{"compound": "SiH2I/PtSi(011) (b < a < c setting, Si-terminated) with 15.8 Si/nm² preadsorbed", "system": "supercell area of 1.58 nm²", "method": "rev-vdW-DF2", "remark": "the surface itself rearranges; the layer rearranges into a lower form than its reference; the search may have missed a lower arrangement of the layer", "shortest bond from adsorbate Si to surface Si [Å]": 2.34, "Si-H bond length within the adsorbate [Å]": 1.49, "Si-I bond length within the adsorbate [Å]": 2.48}
{"compound": "α-quartz SiO2(0001) with 9.7 geminal silanols per nm²", "system": "etch step (*O)SiF3 + ClF3(g) → *OClF2 + SiF4(g) (ClF3 breaking the last Si-O back bond; once the site has reacted with 1 HF), 1.44 nm² cell", "method": "r²SCAN+rVV10", "zero-point correction to the activation barrier (from the adsorbed state) [eV]": 0.01, "zero-point correction to the transition-state energy (relative to the separated reactants) [eV]": 0.03, "zero-point correction to the adsorption energy before reaction [eV]": 0.02, "zero-point correction to the reaction energy (from the separated reactants to the separated products) [eV]": -0.01}
{"compound": "wurtzite AlN co-doped with Mg (16.7% of cation sites) and Hf (16.7% of cation sites)", "system": "(0001) film, -1% biaxial strain, one Al32Mg8Hf8N48 SQS, lowest-barrier unconstrained switching path found, 48 f.u.", "method": "DFT-LDA", "remark": "not checked against measurements", "switching barrier [meV per formula unit]": 72.3}
{"compound": "amorphous In-Zn oxide (In:Zn = 1:1)", "system": "Zn atom (bonded to 4 O; 2.53 Å from the defect) at interstitial H (charge +1; as a hydroxyl; nearest metals Zn at 2.5 Å, Zn at 2.5 Å, In at 2.6 Å, Zn at 2.9 Å and Zn at 2.9 Å)", "method": "HSE06 on r²SCAN geometries", "remark": "such values missed their lab check; a learned potential made the glass", "quadrupole coupling C_Q of ⁶⁷Zn [MHz]": -24.9}
{"compound": "amorphous In-Zn oxide (In:Zn = 5:1)", "system": "O atom (bonded to 4 In; 3.61 Å from the defect) at an O vacancy (charge +2; the missing O was bonded to 4 In; nearest metals In at 2.1 Å, In at 2.4 Å, In at 2.6 Å, In at 3.1 Å and In at 3.1 Å)", "method": "r²SCAN", "remark": "such values missed their lab check; a learned potential made the glass", "quadrupole coupling C_Q of ¹⁷O [MHz]": -2.84, "field-gradient asymmetry η": 0.87}
{"compound": "antipolar orthorhombic (Pbca) ZrO2 doped with 6.25 cat.% La, charge-compensated by oxygen vacancies on 1.56% of the O sites", "system": "in-plane cell vectors of the polar phase's (111) plane scaled by -2% biaxial strain, own orientation of lowest energy, one special quasi-random Zr30La2O63 cell", "method": "DFT-LDA", "remark": "not checked against measurements", "energy relative to the polar Pca21 film [meV per formula unit]": -3.8}
{"compound": "adsorbed Mn_6 cluster on the clean (001) surface of C54-type TiSi2", "system": "lowest-energy structure found, unreacted with the surface", "method": "r²SCAN+rVV10", "remark": "this method missed its lab check; rests on an intact structure that is metastable against reacting with the surface; the thin slab distorts; the surface is metastable, as it has a lower form", "binding energy per atom against isolated adatoms (positive if bound) [eV]": 0.55, "energy to detach one atom as an isolated adatom [eV]": 0.71, "binding energy per atom against free atoms (positive if bound) [eV]": 3.05, "energy to split into adsorbed clusters of 4 and 2 atoms [eV]": 0.64, "energy to split into adsorbed clusters of 3 and 3 atoms [eV]": 0.32}
{"compound": "Zr_Ir at the Σ5 (310)[001] STGB of CsCl-type IrAl", "system": "1 solute atom per 0.85 nm²", "method": "r²SCAN", "remark": "not checked against measurements", "segregation energy from a substitutional site in bulk IrAl (negative if bound) (most stable site) [eV]": -2.83}